Calculated properties

| Compound | Symmetry | Case | Theory | CO adsorption energy (BEEF-vdW) [eV] |
|---|---|---|---|---|
| ZrTa3C4 | R-3m | (01-18) facet, slab: large | BEEF-vdW, on RPBE's structures | -0.78 |